Calculated properties

| Formula | Space group | System | Method | Remark | Result |
|---|---|---|---|---|---|
| W2N | P-31m, #162 | - | PW91 | doubtful | density of states within about 0.2 eV of the Fermi level 0.520 states/eV per atom |
| NiZr | Pm-3m, #221 | - | r2SCAN meta-GGA | - | density of states within about 0.2 eV of the Fermi level 1.040 states/eV per atom; mean Fermi velocity 4.587 10⁵ m/s |
| ordered Ta0.2Nb0.8 | Fmmm, #69 | - | GGA-PBE | - | density of states within about 0.2 eV of the Fermi level 1.486 states/eV per atom |
| ordered Sn0.4Ge0.3Si0.3 | Imm2, #44 | -1.5% [001] uniaxial strain | GGA-PBE | doubtful | density of states within about 0.2 eV of the Fermi level 0.074 states/eV per atom |